Simulation summary

triclinic ordered Ga0.5Al0.5As (P1, #1), sulfur at the arsenic position (S_As) (site 4 of 4), site fraction 1/16 by r2SCAN → substitution energy 0.53 eV
rhombohedral AlO4ScZn (R3m, #160), silver at the zinc position (Ag_Zn), site fraction 1/4 by PBEsol → substitution energy 4.06 eV
triclinic ordered In0.5Ga0.25Al0.25Sb (P1, #1), mercury at the gallium position (Hg_Ga), site fraction 1/4 by r2SCAN+SOC (remark: doubtful: it includes the strain energy of another functional's geometry) → substitution energy 0.77 eV
GeSiCSn (P63mc), In substituting for Ge, 1 in 8 by MACE-MPA-0 (machine-learned potential) → substitution energy 0.94 eV
trigonal PtSe4Sn (P-3m1, #164), chromium at the platinum position (Cr_Pt), site fraction 1/4 by r2SCAN+rVV10 (remark: doubtful: it includes the strain energy of another functional's geometry) → substitution energy -0.39 eV
wolframite-type MnMoO4 (P2/c), In substituting for Mn, 1 in 4 by PBEsol (remark: not the ground state) → substitution energy 0.45 eV
trigonal ordered Mg0.5Zn0.5S0.25Se0.75 (P3m1, #156), phosphorus at the sulfur position (P_S), site fraction 1/4 by r2SCAN → substitution energy 3.39 eV
trigonal PtS4Zr (P3m1, #156), bismuth at the zirconium position (Bi_Zr), site fraction 1/4 by PET-OMat-S+D3(BJ) (machine-learned potential) → substitution energy 4.71 eV